Simulation summary

At the DFT (r2SCAN) level, Nb₅SiAs₂ (I4/mcm, #140) shows a volume of 16.3 Å³ per atom.
At the DFT (r2SCAN) level, Nb₂Mn₃Ru (C2/m, #12) shows a volume of 14.9 Å³ per atom.
According to DFT (r2SCAN), YSc3As4 (Cmmm) has a volume of 21.6 Å³ per atom.
At the r2SCAN+rVV10 level, Na₂TlSbS₄ (P4̄2₁c, #114) shows a volume of 24.4 Å³ per atom.
At the r2SCAN+U+rVV10 level, CoMn₂O₆ (C2/m, #12) shows a volume of 10.3 Å³ per atom.
At the DFT (r2SCAN) level, Zr₃MnAl₃Si₂ (P6̄2m, #189) shows a volume of 16.8 Å³ per atom.
According to DFT (r2SCAN), Y₈Sn₅P (I4̄, #82) has a volume of 27.6 Å³ per atom.
At the r2SCAN+rVV10 level, C₁₆H₈F₄I₂N₂S (C2/c, #15) shows a volume of 12.8 Å³ per atom.
At the DFT (r2SCAN) level, CaIrIn₅ (P4/mmm, #123) shows a volume of 23.3 Å³ per atom.
According to DFT (r2SCAN), CaY₄In₅ (P4/mmm, #123) has a volume of 26.8 Å³ per atom.
According to r2SCAN+rVV10, TbErGeBr₂ (P3m1, #156) has a volume of 28.3 Å³ per atom.
At the r2SCAN+U+rVV10 level, CeFeCl₆ (C2/m, #12) shows a volume of 25.8 Å³ per atom.
According to DFT (r2SCAN), LaNiPdSbAs (P4/nmm, #129) has a volume of 19.8 Å³ per atom.
According to DFT (r2SCAN), HfCu₃Zn (P2₁/m, #11) has a volume of 13.9 Å³ per atom.
At the DFT (r2SCAN) level, W₂Fe₂₁B₆ (Fm3̄m, #225) shows a volume of 10.4 Å³ per atom.
At the DFT (r2SCAN) level, BaPt₂As₂ (P2₁/m, #11) shows a volume of 21.2 Å³ per atom.
According to DFT (r2SCAN), Ti₂NiPdGe₂ (Pm, #6) has a volume of 16.0 Å³ per atom.
According to r2SCAN+U+rVV10, RbNaCo₂Cl₆ (C2/c, #15) has a volume of 24.9 Å³ per atom.
At the DFT (r2SCAN) level, RuSn₄ (I4/mmm, #139) shows a volume of 24.1 Å³ per atom.
At the DFT (r2SCAN) level, Y₂CoPt₃Si₄ (P4̄m2, #115) shows a volume of 16.6 Å³ per atom.
At the DFT (r2SCAN) level, Y₃MnGaS₇ (P6₃, #173) shows a volume of 20.8 Å³ per atom.
At the r2SCAN+rVV10 level, Rb₂HfCl₄F₂ (C2/m, #12) shows a volume of 24.4 Å³ per atom.
According to DFT (r2SCAN), ErPd2Si (Pnma) has a volume of 17.1 Å³ per atom.
According to DFT (r2SCAN), Zr₂Pt₃Si₄ (Cmce, #64) has a volume of 15.6 Å³ per atom.